First-principles data

When Rb3YU2Te6 in C2/m is calculated with r²SCAN+rVV10, the other spins edge below the valence band top is 1.43 eV and the other spins edge above the conduction band bottom is 0.29 eV.
When CoFeAlO4 in P41 is calculated with r²SCAN+U, the other spins edge below the valence band top is 0.02 eV and the other spins edge above the conduction band bottom is 1.94 eV.
When Li4ReO5 in P-1 is calculated with r2SCAN, the other spins edge below the valence band top is 2.46 eV and the other spins edge above the conduction band bottom is 0.34 eV.
When NpO8I2 in P2_1/c is calculated with r²SCAN+rVV10, the other spins edge below the valence band top is 0.87 eV and the other spins edge above the conduction band bottom is 0.52 eV.
When Np2MnCuO8 in P-1 is calculated with r²SCAN+U, the other spins edge below the valence band top is 0.16 eV and the other spins edge above the conduction band bottom is 0.03 eV.
We ran r²SCAN+rVV10 on GdKFr2Cl6 in Fm-3m and found that its other spins edge below the valence band top is 0.00 eV and its other spins edge above the conduction band bottom is 0.97 eV.
When TiV3O8 in Cc is calculated with r²SCAN+U, the other spins edge below the valence band top is 2.19 eV and the other spins edge above the conduction band bottom is 0.86 eV.
When C28H32MnN10O8 in P-1 is calculated with r²SCAN+rVV10, the other spins edge below the valence band top is 1.80 eV and the other spins edge above the conduction band bottom is 0.01 eV.
When C10H6Br2Cl2CuF2N2 in P21/c is calculated with r²SCAN+rVV10, the other spins edge below the valence band top is 0.66 eV and the other spins edge above the conduction band bottom is 1.12 eV.
We ran r2SCAN on PuCuTlS3 in Cmcm and found that its other spins edge below the valence band top is 0.24 eV and its other spins edge above the conduction band bottom is 1.25 eV.
When CuSr2F6 in Cmce is calculated with r2SCAN, the other spins edge below the valence band top is 0.02 eV and the other spins edge above the conduction band bottom is 2.88 eV.
We ran r2SCAN on BiCeNa2S4 in P2/m and found that its other spins edge below the valence band top is 1.60 eV and its other spins edge above the conduction band bottom is 0.02 eV.
When FeMnCoO4 in P4_122 is calculated with r²SCAN+U, the other spins edge below the valence band top is 1.44 eV and the other spins edge above the conduction band bottom is 0.27 eV.
We ran r²SCAN+U on PuTlK2Cl6 in P2_1/c and found that its other spins edge below the valence band top is 1.17 eV and its other spins edge above the conduction band bottom is 1.64 eV.
We ran r²SCAN+rVV10 on PuAgSe2 in P-42_1m and found that its other spins edge below the valence band top is 0.45 eV and its other spins edge above the conduction band bottom is 0.60 eV.
When ordered RbMg1.5Hg0.5F6 in R-3m is calculated with r2SCAN, the other spins edge below the valence band top is 0.05 eV and the other spins edge above the conduction band bottom is 4.73 eV.
We ran r²SCAN+U on Mo2NiBaO8 in R-3 and found that its other spins edge below the valence band top is 0.33 eV and its other spins edge above the conduction band bottom is 0.21 eV.
When C18H28MnN6O2S2 in P-1 is calculated with r²SCAN+rVV10, the other spins edge below the valence band top is 1.19 eV and the other spins edge above the conduction band bottom is 0.25 eV.
When Li2Mn3SnO8 in Cmc21 is calculated with r²SCAN+U, the other spins edge below the valence band top is 0.05 eV and the other spins edge above the conduction band bottom is 0.17 eV.
We ran r2SCAN on NaYbCO3F2 in Pnma and found that its other spins edge below the valence band top is 0.14 eV and its other spins edge above the conduction band bottom is 5.20 eV.
When Ni(NO3)2·4H2O in P-1 is calculated with r²SCAN+U+rVV10, the other spins edge below the valence band top is 0.30 eV and the other spins edge above the conduction band bottom is 0.00 eV.
We ran r²SCAN+rVV10 on ClO2RhF5 in P2_1/c and found that its other spins edge below the valence band top is 0.28 eV and its other spins edge above the conduction band bottom is 0.29 eV.
We ran r²SCAN+U on In3CoNa3O8 in R-3m and found that its other spins edge below the valence band top is 0.11 eV and its other spins edge above the conduction band bottom is 0.50 eV.
We ran r2SCAN on Cu3Gd3Sb4 in I-43d and found that its other spins edge below the valence band top is 0.04 eV and its other spins edge above the conduction band bottom is 0.08 eV.
When Ce3Cs2Br8 in P-1 is calculated with r²SCAN+U, the other spins edge below the valence band top is 3.83 eV and the other spins edge above the conduction band bottom is 0.32 eV.
When PtCoLi4O6 in C2 is calculated with r²SCAN+U, the other spins edge below the valence band top is 0.02 eV and the other spins edge above the conduction band bottom is 0.16 eV.
When GdK3At6 in C2 is calculated with r²SCAN+rVV10, the other spins edge below the valence band top is 0.07 eV and the other spins edge above the conduction band bottom is 0.84 eV.
We ran r²SCAN+rVV10 on PuLaO2Br2 in P4mm and found that its other spins edge below the valence band top is 2.76 eV and its other spins edge above the conduction band bottom is 1.15 eV.
We ran r²SCAN+U on NpGdRa2O6 in Fm-3m and found that its other spins edge below the valence band top is 1.64 eV and its other spins edge above the conduction band bottom is 0.59 eV.
We ran r²SCAN+U on VMgSiO5 in Cc and found that its other spins edge below the valence band top is 1.40 eV and its other spins edge above the conduction band bottom is 0.79 eV.
We ran r²SCAN+U on SrCo3C4O12 in R3 and found that its other spins edge below the valence band top is 0.09 eV and its other spins edge above the conduction band bottom is 0.06 eV.
We ran r²SCAN+rVV10 on C10H14Cl4CoN4 in C2/c and found that its other spins edge below the valence band top is 0.71 eV and its other spins edge above the conduction band bottom is 0.30 eV.